DFT results

Calculations on a (001)-oriented polar orthorhombic Hf0.5Zr0.5O2 film (space group Pca2_1) between two short-circuited RuAl(110) electrodes (8 cation planes thick, ordered alloy, CsCl-type RuAl strained to fit the film, abrupt single-domain model, polarization counted from cubic fluorite, with 1/2 O added for each outermost cation at its top interface, polarized away from the top interface) with r2SCAN+rVV10 (remark: not checked against measurements) yield a polarisation perpendicular to the film for its central atomic structure at E = 0, relative to Fm-3m fluorite of 54.6 μC/cm2, an electric displacement field at the center of the film of 54.7 μC/cm2, an out-of-plane strain ε33 at the film's midplane (reference: bulk at the same in-plane lattice) of -0.1 % and a bulk-averaged out-of-plane polar cation–anion offset Δz_bulk of 0.29 Å.
With r2SCAN+rVV10, we obtain for a shorted capacitor of polar (Pca21) Hf0.5Zr0.5O2 (001) between Si-ended CoSi2(001) electrodes (8 cation planes thick, ordered alloy, fluorite-type CoSi2 strained to fit the film, abrupt single-domain model, polarization counted from cubic fluorite, with 1/2 O removed for each outermost cation at its top interface, polarized away from the top interface) (remark: not checked against measurements; the electrode is strained by up to 5.1%) a polarisation perpendicular to the film for its central atomic structure at E = 0, relative to Fm-3m fluorite of 52.8 μC/cm2, an electric displacement field at the center of the film of 52.3 μC/cm2 and an out-of-plane strain ε33 at the film's midplane (reference: bulk at the same in-plane lattice) of 0.0 %.
With r2SCAN+rVV10, we obtain for tetragonal PbTiO3 (001) (space group P4mm) grown on SrO-terminated SrRuO3(001) and capped by SrO-terminated SrMoO3(001), in short circuit (17 cation planes thick, ending in TiO2, cubic perovskite SrRuO3 and cubic perovskite SrMoO3 strained to fit the film, abrupt single-domain model, polarized away from the top interface, reached by spontaneous reversal from the opposite polarity) (remark: not checked against measurements; carriers spilled into the film in r2SCAN+rVV10, so barriers and fields reflect a pinned band edge, not the interface) a zero-field polarization along the film normal for the mid-film geometry of 69.0 μC/cm2 and an electric displacement field at the center of the film of 67.0 μC/cm2.